DFT results

| Compound | Symmetry | Functional | Remark | Total magnetic moment per atom [μ_B/atom] | observed |
|---|---|---|---|---|---|
| Li2GaBS4 | I-4 | r2SCAN+rVV10 | - | 0.0 | - |
| Zr3In2N | P4132, no. 213 | r²SCAN | the magnetic order is undecided | 0.1 | - |
| La2CoO4 | P42/ncm, no. 138 | r2SCAN+U | - | 0.0 | - |
| Tb | P63/mmc | optB86b-vdW | 4f moments left out | 0.0 | Tb (phase not stated): saturation moment per atom = 9.34 μB (saturation moment of metal) |
| perovskite GdVO3 | - | r2SCAN+U | - | 1.0 | - |
| CaLaCu4 | Imm2 | r²SCAN | - | 0.0 | - |
| Na3Nb4O12 | P1, no. 1 | r²SCAN | - | 0.0 | - |
| ScHf2N3 | P-3m1 | r2SCAN+rVV10 | - | 0.0 | - |
| AgCuS3 | C2/c, no. 15 | r²SCAN | - | 0.0 | - |
| Cu2Mn3O8 | C2/m | r²SCAN | - | 0.0 | - |
| NiBe4Al | F-43m, no. 216 | r²SCAN | - | 0.0 | - |
| TlPb | P4/mmm, no. 123 | r²SCAN | - | 0.0 | - |
| rock-salt CaPo | - | r²SCAN | - | 0.0 | - |
| DyBi | Fm-3m, no. 225 | r²SCAN | 4f moments left out | 0.0 | - |
| ZrGeTe4 | Cmc21, no. 36 | vdW-DF-cx | - | 0.0 | - |
| SC16 GaAs | Pa-3 | r²SCAN | - | 0.0 | - |
| AgNb3O8 | Ibam | r²SCAN | - | 0.0 | - |
| CuMn2O4 | P4332, no. 212 | r2SCAN+U | - | 0.3 | - |
| PbSn4Te5 | I4/mmm, no. 139 | r2SCAN+rVV10 | - | 0.0 | - |
| double perovskite Ca2NiWO6 | - | r2SCAN+U | - | 0.0 | - |
| Zn4Se3S | P-43m, no. 215 | r2SCAN+rVV10 | - | 0.0 | - |
| CsPd2Sb | Pmmn, no. 59 | r²SCAN | - | 0.0 | - |
| NaCd2InTe4 | I-42m, no. 121 | r2SCAN+rVV10 | - | 0.0 | - |
| InSiS3 | R-3, no. 148 | HSE06+D3 | - | 0.0 | - |
| Pr2Ga2I | P63/mmc | rev-vdW-DF2 | 4f moments left out | 0.0 | - |
| BiPS4 | Ibca | r2SCAN+rVV10 | - | 0.0 | - |
| Yb2MgS4 thiospinel | - | r²SCAN | the magnetic order is undecided | 0.0 | - |
| Ga2Si2O7 | P21/c | r2SCAN+rVV10 | - | 0.0 | - |
| AgIn2AsTe2 | I-4m2, no. 119 | r2SCAN+rVV10 | - | 0.0 | - |
| MoTeSe | P-3m1 | rev-vdW-DF2 | - | 0.0 | - |
| ScMn2 | Cmcm, no. 63 | r²SCAN | - | 0.0 | - |
| ZnInGaTeS3 | P2/m, no. 10 | r2SCAN+rVV10 | - | 0.0 | - |